According to HSE06-D3(BJ)//r²SCAN+rVV10, a neutral Te atom on Si's site in Si(001)-2x1:Cl (2.36 nm² surface cell) (remark: r2SCAN+rVV10 missed its lab check; its electronic state is in doubt) has an E(layer 2) − E(layer 9) of -0.45 eV, an E_seg(9→3), inter-row site, negative = favourable of 0.00 eV, a segregation energy from the ninth to the fourth atomic layer (between the dimer rows), negative if favourable of -0.10 eV, a fourth-layer segregation energy under a dimer row, referenced to the ninth layer, negative if favourable of -0.01 eV, an energy of the atom in the sixth layer relative to the ninth layer of 0.01 eV and a segregation energy from the ninth atomic layer to the top atomic layer, with that site's Cl gone to the gas as ½ Cl2 (negative if favourable) of 0.00 eV.
At the HSE06-D3(BJ)//r²SCAN+rVV10 level, a neutral Sn atom on Si's site in clean Si(001)-2×1 terminated by a monolayer of Sb (2.36 nm² surface cell) (remark: r2SCAN+rVV10 missed its lab check) shows an E(layer 2) − E(layer 9) of -0.33 eV, an E_seg(9→3), inter-row site, negative = favourable of -0.30 eV, a segregation energy from the ninth to the fourth atomic layer (between the dimer rows), negative if favourable of -0.21 eV, a fourth-layer segregation energy under a dimer row, referenced to the ninth layer, negative if favourable of 0.13 eV and an energy of the atom in the sixth layer relative to the ninth layer of -0.01 eV.